Calculated properties

| Crystal | Space group | Functional | Result |
|---|---|---|---|
| rhombohedral CsRh$_3$PbS$_2$ | R$\bar{3}$m, rhombohedral | DFT-r2SCAN | square root of the Fermi-surface average of v_F² 2.11 10⁵ m/s; middle plasma frequency divided by the lowest 5.1 |
| monoclinic KBiO$_2$ | C2/c, monoclinic | DFT-HSE06 | magnetic moment 0.00 μB/atom |
| cubic NiGe$_3$P$_4$ | P$\bar{4}$3m, cubic | DFT-HSE06 | calculated energy band gap 0.35 eV |
| rhombohedral SrPbSeS | R3m, rhombohedral | r²SCAN+rVV10 | theoretical density 5.94 g/cm^3; energy relative to the most stable decomposition products 45 meV atom⁻¹; cohesive energy (E$_{coh}$) 4.24 eV per atom |
| orthorhombic Cs$_3$GeI$_3$Br$_2$ | Amm2, orthorhombic | r²SCAN+rVV10 | calculated energy band gap 1.67 eV |
| tetragonal Tm$_4$IrHg$_3$ | P4/mmm, tetragonal | DFT-r2SCAN | formation energy -0.69 eV per atom |
| orthorhombic BaCa$_7$Br$_8$F$_8$ | Pmm2, orthorhombic | vdW-DF3-opt2 | average volume per atom 20.4 Å^3/atom |
| trigonal ThOs(CN)$_6$ | P312, trigonal | r²SCAN, of the electrons alone, at long wavelengths | birefringence magnitude 0.124; RI 1.847 |